DFT results

Crystal	Space group	System	Theory	Result
AlCu	P4/mmm	-	PBE	lattice parameter along the a axis 2.825 angstrom; unit-cell edge length c 3.392 angstrom
tantalum(V) oxide (Ta₂O₅)	Pmmn	(0 1 0) face, 13.0 Å slab	PBEsol	height difference between the highest and lowest nuclei in the film 10.98 angstrom; smallest interatomic separation 1.876 angstrom